DFT results

CaMnAlO₄ [Pnma]; r²SCAN; calculated band gap: 0.81 eV
LiGdHg22Cd8S32 [P1]; HSE06; calculated band gap: 1.09 eV